formula & symmetry & case & theory & remark & result \\
\hline
clean TiN(100) slab & - & surface Ti atom (bonded to 5 N, and to F of the adsorbate; level with the adsorbate-free surface's top heavy atom; one of 4 alike) beside the adsorbed product of the step MoF6 → MoF5* + F*, surface concentration Γ = 0.86 nm⁻² & r2SCAN on r2SCAN+rVV10 geometries & the program warned about the relaxation's electronic state; may be in another magnetic state; the product may have lower forms; may include a change of magnetic state & Bader charge of Ti with the core hole (hole charge included) 1.51 e; local spin magnetic moment on Ti in the core-hole state -1.95 μ_B \\
single Ti atom on unsupported 1H-phase WSe2 monolayer with one substitutional O at an upper-face Se site & - & at the site where it settles coming from above & r2SCAN+rVV10 & - & Bader charge on the Ti atom 1.26 e; Hirshfeld magnetic moment of Ti 1.37 μ_B; net spin moment 2 μ_B; shortest Ti–O distance d_min 1.82 angstrom; shortest Ti–W distance d_min 2.58 angstrom; shortest Ti–Se distance d_min 2.59 angstrom \\
interstitially incorporated Ti in amorphous W4N & - & largest-void insertion with ionic relaxation, mean of the per-site values & r2SCAN meta-GGA & a learned potential made the glass & Bader charge of Ti at its equilibrium site 1.32 e; Bader atomic volume of Ti in the relaxed resting position 9.1 Å3; atomic magnetic moment of Ti at a local energy minimum 0.0 μ_B; nearest-neighbor distance of Ti in the relaxed structure 2.04 angstrom \\
one Ti atom on free-standing monolayer 1H-MoS2 with two S vacancies, one in each face and as close as they can be & - & where it lands & r2SCAN+rVV10 & - & Bader charge on the Ti atom 1.17 e; Hirshfeld magnetic moment of Ti 0.00 μ_B; net spin moment 0 μ_B; shortest Ti–Mo distance d_min 2.55 angstrom \\
clean NiAl(110) slab & - & Ti atom (bonded to 4 F, and to Ni of the surface) of intact adsorbed TiF4, surface concentration Γ = 1.08 nm⁻² & r2SCAN on r2SCAN+rVV10 geometries & - & ground-state Bader charge of Ti 1.99 e; Bader charge of Ti with the core hole (hole charge included) 1.63 e; screening electrons gained by the adsorbate with the core hole (Bader count, which overstates charge transfer) 1.26 \\
orthorhombic Hf0.5Zr0.5O2 between TiN(111) electrodes with 5.6 more O per nm² & - & Ti atom (bonded to 3 N at 2.08 to 2.12 Å, 1 H at 2.14 Å and 3 O at 2.20 to 2.44 Å; bonded to the added H; in the electrode's outer plane that the polarization points away from) at interstitial H (2.2 Å into the orthorhombic Hf0.5Zr0.5O2 from the electrode's outer plane that the polarization points away from) in a stack & r2SCAN meta-GGA & one small model of the interface; the oxide has a head-to-head domain wall & ground-state Bader charge of Ti 1.77 e \\
NiSi & Pnma & interstitial Ti diffusion, c > a > b & r2SCAN meta-GGA & - & Bader charge on Ti at the saddle point 1.23 e; Ti magnetic moment at the saddle point 0.0 μ_B; transition-state relaxation volume 20.3 Å3; closest Ti-Ni contact in the saddle-point configuration 2.32 angstrom; closest Ti-Si contact in the saddle-point configuration 2.32 angstrom \\
chlorinated rutile TiO2(110), with 2.6 terminal Cl and 2.6 bridging Cl per nm² & - & surface Ti atom (bonded to 4 O and 2 Cl; 2.6 Å below the surface's top heavy atom) & r2SCAN on r2SCAN+rVV10 geometries & less sure, as electrons probably drifted into a level that the hole pulls down & Bader charge of Ti with the core hole (hole charge included) 2.02 e \\
Ta2N & P-31m & interstitial Ti diffusion & r2SCAN meta-GGA & - & Bader charge on Ti at the saddle point 0.32 e; Ti magnetic moment at the saddle point 0.0 μ_B; transition-state relaxation volume 16.8 Å3; closest Ti-N contact in the saddle-point configuration 2.37 angstrom; closest Ti-Ta contact in the saddle-point configuration 2.39 angstrom \\
amorphous HfO2 between TiN(001) electrodes with 5.2 more O per nm² & - & Ti atom (bonded to 5 N at 2.04 to 2.13 Å and 1 O at 2.20 Å; bonded to the added O; 2.2 Å into the electrode from the electrode's outer plane) at interstitial O (2.3 Å into the electrode from the electrode's outer plane) in a stack & r2SCAN meta-GGA & one small model of the interface; the stack has a lower, rebuilt form; includes a wider rearrangement of the stack & ground-state Bader charge of Ti 1.93 e \\
single Ti atom on freestanding graphene with an alternating N/O-substituted divacancy of 4 rim atoms & - & relaxed adsorption geometry & r2SCAN+rVV10 & - & Bader charge on the Ti atom 1.44 e; Hirshfeld magnetic moment of Ti 1.77 μ_B; net spin moment 2 μ_B; shortest Ti–N distance d_min 2.04 angstrom; shortest Ti–O distance d_min 2.05 angstrom \\
clean C54-TiSi2(001) & - & surface Ti atom (bonded to 8 Si, and to S of the adsorbate; level with the adsorbate-free surface's top heavy atom) beside intact adsorbed H2S, surface concentration Γ = 0.64 nm⁻² & r2SCAN on r2SCAN+rVV10 geometries & the thin slab distorts; the surface is metastable, as it has a lower form; at best metastable, as a reacted form is lower & ground-state Bader charge of Ti 1.27 e; Bader charge of Ti with the core hole (hole charge included) 0.86 e \\
an extra Ti atom in amorphous Ta50Si20N30 & - & relaxed from the largest voids, mean over sites & r2SCAN meta-GGA & a learned potential made the glass & Bader charge of Ti at its equilibrium site 1.43 e; Bader atomic volume of Ti in the relaxed resting position 9.6 Å3; atomic magnetic moment of Ti at a local energy minimum 0.0 μ_B; nearest-neighbor distance of Ti in the relaxed structure 2.03 angstrom \\
TaN & P-6m2 & Ti_{i} & r2SCAN meta-GGA & - & Bader charge on Ti 1.19 e; atomic magnetic moment of titanium 0.0 μ_B; relaxation volume ΔV_rel 26.8 Å3; closest Ti-N contact 1.90 angstrom; closest Ti-Ta contact 2.24 angstrom \\
Mo & Im-3m & substitutional Ti solute on the Mo site at a coherent (112) twin boundary & r2SCAN meta-GGA & - & QTAIM charge of Ti in the site adjacent to the fault plane 1.21 e; nearest-neighbor distance of Ti on the site nearest the fault plane 2.747 angstrom; Bader charge on Ti in the bulk-like region far from the fault 1.21 e; shortest interatomic distance to Ti at a site far from the fault 2.74 angstrom; relaxation volume far from the fault -0.2 Å3 \\
metal-insulator-metal stack of amorphous HfO2 and amorphous SiO2 with TiN(001) electrodes (oxygen excess of 1.7 nm⁻²) & - & Ti atom (bonded to 1 C at 1.87 Å and 5 N at 2.11 to 2.35 Å; bonded to the added C; in the electrode's outer plane against the amorphous HfO2) at C on O's site (2.1 Å into the amorphous HfO2 from the electrode's outer plane) in a stack & r2SCAN meta-GGA & one small model of the interface; includes a wider rearrangement of the stack & ground-state Bader charge of Ti 1.88 e \\